compound, system, method, remark, "ETS(covered) − ETS(clean), both relative to the gas phase [eV]"
reaction Ru(CH2CHCHCH2)(PhEt)* + O* → Ru(PhEt)* + CH2CHCHCH2O* on Ru(0001) precovered with 5.0 O per nm², "1.59 nm² cell, PhEt: ethylbenzene", r²SCAN+rVV10//rev-vdW-DF2, "the same calculation in rev-vdW-DF2 missed its lab check on clean surfaces' barriers; the barrier may be far too high, as the path may not begin at the reactant's lowest pose; the clean surface was searched harder than the layer; only an estimate, as no saddle converged; the clean surface's cell may differ in width; the clean surface's value is doubtful; it binds differently on the clean surface", 1.54
CH3CH2OH(ad) → CH2CH2OH(ad) + H(ad) on Mo(110) with toluene precoverage 1.1 nm⁻², supercell area of 1.75 nm², rev-vdW-DF2, this method missed its lab check on clean surfaces' barriers; the clean surface's cell may differ in width, 0.18
the reaction Al(CH3CH(CH2)CH3)3* → Al(CH3CH(CH2)CH3)2* + CH3CH(CH2)CH3* on Al-terminated RuAl(100) precovered with 1.2 dmbd per nm², "1.61 nm² cell, dmbd: 2,3-dimethylbutadiene", r²SCAN+rVV10//rev-vdW-DF2, the same calculation in rev-vdW-DF2 missed its lab check on clean surfaces' barriers; the clean surface was searched harder than the layer; it binds differently on the clean surface, 0.81
reaction Ti(CH3)2Cp2* → Ti(CH3)2(Cp)* + (Cp)* on Si-terminated C54-TiSi2(111) precovered with 7.7 CH3 per nm², supercell area of 1.82 nm², optB88-vdW//rev-vdW-DF2, "the same calculation in rev-vdW-DF2 missed its lab check on clean surfaces' barriers; the surface itself rearranges; only an estimate, as no saddle converged; it binds differently on the clean surface", 1.74
bond scission step Ni(CH2CHCH2)2* → Ni(CH2CHCH2)(CH2CHCH)* + H* on the Ni/Si-terminated (111) facet of NiSi decorated with Ni adatoms at 7.8 nm⁻², supercell area of 1.16 nm², RPBE//rev-vdW-DF2, "the barrier may be far too high, as the path may not begin at the reactant's lowest pose; a lower path, on which other bonds change too, may exist; it binds differently on the clean surface", -0.46
the reaction Rh(CH2CHCH2)3* → Rh(CH2CHCH2)2* + CH2CHCH2* on Rh(211) precovered with 7.9 NH per nm², 1.78 nm² cell, r²SCAN+rVV10//rev-vdW-DF2, the same calculation in rev-vdW-DF2 missed its lab check on clean surfaces' barriers; the slab's lower magnetic state isn't used; the clean surface's value is doubtful, 2.66
splitting of Co(CH2CHCH2)(CO)3* into Co(CH2CHCH2)(CO)2* and CO* on the silicon-terminated (111) face of CoSi2 already carrying 6.1 adsorbed cobalt atoms per square nanometer, supercell area of 1.49 nm², rev-vdW-DF2, "this method missed its lab check on clean surfaces' barriers; the barrier may be far too high, as the path may not begin at the reactant's lowest pose; it binds differently on the clean surface", -1.97
the reaction SiHCl3* → SiCl3* + H* on Si-terminated Mo3Si(110) precovered with 5.9 I per nm², 1.35 nm² cell, RPBE//rev-vdW-DF2, "the barrier may be too high, as the path starts above the reactants' lowest state; the layer rearranges into a higher form than its reference, and a lower one may exist; it binds differently on the clean surface; the clean surface's value is doubtful", 2.59
surface step OH_ads → H_ads + O_ads on tetragonal WSi2(112) (Si-terminated) with 14.5 O per nm² preadsorbed, supercell area of 1.24 nm², rev-vdW-DF2, this method missed its lab check on clean surfaces' barriers; the layer has a lower arrangement that the search missed; the surface itself rearranges; the layer rearranges into a lower form than its reference; may include a further rebuilding of the surface, 0.18
reaction of adsorbed IrF6 with adsorbed H to give adsorbed IrF5 and adsorbed HF on Ir(211) pre-covered with 5.5 H atoms per nm², supercell area of 1.09 nm², optB88-vdW//rev-vdW-DF2, "the same calculation in rev-vdW-DF2 missed its lab check on clean surfaces' barriers; only an estimate, as no saddle converged; it binds differently on the clean surface; the clean surface's value is doubtful", 0.93
Si2Cl6* → SiCl2SiCl3* + Cl* on Si-terminated NbSi2(10-12) with 13.7 Si/nm² preadsorbed, supercell area of 1.53 nm², rev-vdW-DF2, this method missed its lab check on clean surfaces' barriers; the layer has a lower arrangement that the search missed; it binds differently on the clean surface, -0.15
reaction Sc(Me-amd)Cp2* → Sc(CH3NC(CH3)NCH2)Cp2* + H* on Al/Sc-terminated Al3Sc(111) precovered with 3.4 C2H5 per nm², "2.03 nm² cell, Me-amd: N,N'-dimethylacetamidinate", r²SCAN+rVV10//rev-vdW-DF2, the same calculation in rev-vdW-DF2 missed its lab check on clean surfaces' barriers; it binds differently on the clean surface, 0.60
reaction SiH2I2* → SiH2I* + I* on Si-terminated PtSi(011) (axes b < a < c) precovered with 15.8 Si per nm², supercell area of 1.58 nm², rev-vdW-DF2, this method missed its lab check on clean surfaces' barriers; the search may have missed a lower arrangement of the layer; it binds differently on the clean surface, 0.10
reaction SiH3CH3* → CH3* + SiH3* on Si-terminated TaSi2(10-12) precovered with 7.9 CH3 per nm², supercell area of 1.53 nm², rev-vdW-DF2, "this method missed its lab check on clean surfaces' barriers; the layer has a lower arrangement that the search missed; the barrier may be too high, as the path starts above the reactants' lowest state; the surface itself rearranges; counts from the reactant's rearranged layer; the top may be too high, as its layer is in a higher form than the reactant's; the clean surface's value is doubtful; further bonds break past the saddle", 1.69
reaction Cu(P(CH3)3)(acac)* → Cu(CH3C(O)CHC(CH2)O)(P(CH3)3)* + H* on Al-terminated θ-CuAl2(001) precovered with 15.9 Al per nm², "1.83 nm² cell, acac: acetylacetonate", RPBE//rev-vdW-DF2, the surface itself rearranges; the clean surface was searched harder than the layer; it binds differently on the clean surface, 0.34